DFT results

We ran PET-OMat-S (machine-learned potential) on tetragonal InGa2N2Sb (I-4m2) and found that its formation energy is 0.09 eV/atom.